Simulation summary

[PBEsol on HSE06 geometries] HfO2/SiO2/(110) Si heterostructure, mean line of the regular Hf atoms inside the amorphous HfO2 in a stack (remark: one small model of the interface; the frozen core made Hf's shifts 21% too large in test molecules): σ(ΔEB) over atoms for Hf 4f (initial state) = 0.22 eV